DFT results

SevenNet-0 (machine-learned potential) run on LaAuSe₂ (#12), (001) biaxial strain, ε = -2% finished: energy relative to the unstrained cell = 3.082 meV/atom, mean in-plane stress, positive in tension = -0.789 GPa
PBEsol+D3(BJ) run on MgCu₂GeTe₄ (#121), (001) biaxial strain, ε = +1.5% finished: energy relative to the unstrained cell = 2.103 meV/atom, mean in-plane stress, positive in tension = 0.825 GPa
GGA-PBEsol run on ZnO (#186), (11-20) plane strained biaxially by +1%, remaining dimensions unchanged finished: energy relative to the unstrained cell = 2.300 meV/atom, mean in-plane stress, positive in tension = 3.070 GPa
MS-B86bl run on YAl2 (P6/mmm), -2% biaxial strain in the (0001) plane (remark: doubtful) finished: energy relative to the unstrained cell = 8.750 meV/atom
r²SCAN run on NiSi2P3 (Imm2), +3% uniaxial strain along [100] (remark: doubtful) finished: energy relative to the unstrained cell = 7.085 meV/atom
r²SCAN run on Ca₂VAsO₇ (#8), uniaxially strained by +0.5% along [100] finished: energy relative to the unstrained cell = 0.121 meV/atom, uniaxial stress, positive in tension = 0.542 GPa
HSE run on CaZrIr2 (P4/mmm), -4.5% biaxial strain in the (001) plane finished: energy relative to the unstrained cell = 65.17 meV/atom, mean in-plane stress, positive in tension = -12.10 GPa
EAM (force field) run on NiAu₃ (#123), (001) biaxial strain, ε = -1.5% finished: energy relative to the unstrained cell = 1.875 meV/atom, mean in-plane stress, positive in tension = -1.376 GPa
r²SCAN run on In3GaAs3Sb (Pm), -0.75% uniaxial strain along [001] finished: energy relative to the unstrained cell = 0.401 meV/atom, uniaxial stress, positive in tension = -0.596 GPa
MACE-MPA-0 (machine-learned potential) run on Sr₃PdAs₄ (#71), (001) plane strained biaxially by +2.4%, remaining dimensions unchanged finished: energy relative to the unstrained cell = 9.197 meV/atom, mean in-plane stress, positive in tension = 2.129 GPa
OFR2 run on perovskite KMgF₃ (#221), [001], [110] shear strain component = +2.25% finished: energy relative to the unstrained cell = 0.961 meV/atom, shear stress = 1.102 GPa
GFN1-xTB (tight binding) run on InGa₄P₅ (#160), under uniaxial strain of +2% in the [0001] direction, other dimensions fixed finished: energy relative to the unstrained cell = 3.927 meV/atom, uniaxial stress, positive in tension = 2.673 GPa
HSE run on BaAsF (#63), (001) biaxial strain, ε = -1% finished: energy relative to the unstrained cell = 1.480 meV/atom, mean in-plane stress, positive in tension = -1.058 GPa
GGA-PBEsol run on Mg2Cd3S3Se2 (R3m), +3% biaxial strain in the (0001) plane, other dimensions held finished: energy relative to the unstrained cell = 16.81 meV/atom, mean in-plane stress, positive in tension = 3.358 GPa
SevenNet-0 (machine-learned potential) run on Pb₂Cd₂S₃Te (#6), uniaxially strained by +1.5% along [010] finished: energy relative to the unstrained cell = 0.428 meV/atom, uniaxial stress, positive in tension = 0.283 GPa
PET-OMAD-S+D3(BJ) (machine-learned potential) run on YLuO₃ (#62), (001) plane strained biaxially by +4.5%, remaining dimensions unchanged finished: energy relative to the unstrained cell = 48.37 meV/atom, mean in-plane stress, positive in tension = 11.77 GPa
r2SCAN+D4+SOC run on 3R-CuInO₂, [0001], [1-100] shear strain component = +1.2% finished: energy relative to the unstrained cell = 0.110 meV/atom, shear stress = 0.216 GPa
EAM (force field) run on TaFePtPd (#119), (001) biaxial strain, ε = +1% (remark: doubtful: it relaxed to a cell whose proportions differ from the given one's by over 8%) finished: energy relative to the unstrained cell = 0.785 meV/atom, mean in-plane stress, positive in tension = 0.824 GPa
r²SCAN run on marcasite FeS2 (Pnnm), +1.5% biaxial strain in the (001) plane finished: energy relative to the unstrained cell = 6.505 meV/atom, mean in-plane stress, positive in tension = 5.205 GPa
r2SCAN+rVV10 run on Ge₂SeTe (#160), under uniaxial strain of +3% in the [1-100] direction, other dimensions fixed finished: energy relative to the unstrained cell = 5.444 meV/atom, uniaxial stress, positive in tension = 2.095 GPa
r2SCAN+D3(BJ) run on β-InSe, under uniaxial strain of +2% in the [1-100] direction, other dimensions fixed finished: energy relative to the unstrained cell = 2.501 meV/atom, uniaxial stress, positive in tension = 1.340 GPa
PET-MAD-S 1.6 (machine-learned potential) run on CaAuAs (#187), uniaxially strained by +3% along [1-100] finished: energy relative to the unstrained cell = 4.940 meV/atom, uniaxial stress, positive in tension = 2.298 GPa
PET-OMat-S+D3(BJ) (machine-learned potential) run on CaTe (P63/mmc), +0.5% uniaxial strain along [1-100] finished: energy relative to the unstrained cell = 0.129 meV/atom, uniaxial stress, positive in tension = 0.261 GPa
r2SCAN+D3(BJ) run on SrO₂ (#63), uniaxially strained by +0.75% along [001] finished: energy relative to the unstrained cell = 0.477 meV/atom, uniaxial stress, positive in tension = 1.184 GPa
GGA-PBEsol run on Li₂Ga₂Se₃Te (#5), (010) biaxial strain, ε = -1% finished: energy relative to the unstrained cell = 0.811 meV/atom, mean in-plane stress, positive in tension = -0.537 GPa
r²SCAN run on rock-salt MgSe (#225), [110], [001] shear strain component = +5.4% finished: energy relative to the unstrained cell = 9.068 meV/atom, shear stress = 2.647 GPa
PET-MAD-S 1.6 (machine-learned potential) run on Sr2RuGa (R3m), +1.5% biaxial strain in the (0001) plane finished: energy relative to the unstrained cell = 4.781 meV/atom, mean in-plane stress, positive in tension = 1.496 GPa
BLYP run on Al2NP (P3m1), +1% biaxial strain in the (0001) plane finished: energy relative to the unstrained cell = 1.988 meV/atom, mean in-plane stress, positive in tension = 1.960 GPa
LDA run on AgNCO (#63), (100) biaxial strain, ε = +1% (remark: doubtful: it relaxed to a cell whose proportions differ from the given one's by over 8%) finished: energy relative to the unstrained cell = 0.467 meV/atom, mean in-plane stress, positive in tension = 0.690 GPa
r²SCAN run on PbO (Imm2), -0.8% biaxial strain in the (001) plane finished: energy relative to the unstrained cell = 0.744 meV/atom, mean in-plane stress, positive in tension = -0.675 GPa
PET-OMat-S+D3(BJ) (machine-learned potential) run on PtSeSO₈ (#8), (010) biaxial strain, ε = -1.6% finished: energy relative to the unstrained cell = 1.149 meV/atom, mean in-plane stress, positive in tension = -0.787 GPa
PET-MAD-S 1.6 (machine-learned potential) run on Sn₅Ge₄Si (#44), [001], [100] shear strain component = +2.25% finished: energy relative to the unstrained cell = 1.339 meV/atom, shear stress = 0.711 GPa